When NiCr2O4 [Ima2] (at 300 K) is calculated with r²SCAN+U, the lattice thermal conductivity (a) is 14 W/(m K), the lattice thermal conductivity (b) is 12 W/(m K) and the lattice thermal conductivity (c) is 19 W/(m K).

We ran r²SCAN+U+rVV10 on V3As2O9 [P4bm, tetragonal] (temp. 300 K) and found that its lattice thermal conductivity (a) is 8.9 W/(m K), its lattice thermal conductivity (b) is 8.9 W/(m K) and its lattice thermal conductivity (c) is 3.8 W/(m K).

We ran r²SCAN+U on CrAl2O5 [C2/c, monoclinic] (temp. 600 K) and found that its lattice thermal conductivity (a) is 6.6 W/(m K), its lattice thermal conductivity (b) is 6.8 W/(m K) and its lattice thermal conductivity (c) is 7.8 W/(m K).

We ran r²SCAN on TbTaO4 (terbium orthotantalate) [P2/c, monoclinic] (temp. 600 K) and found that its lattice thermal conductivity (a) is 4.2 W/(m K), its lattice thermal conductivity (b) is 2.9 W/(m K) and its lattice thermal conductivity (c) is 4.2 W/(m K).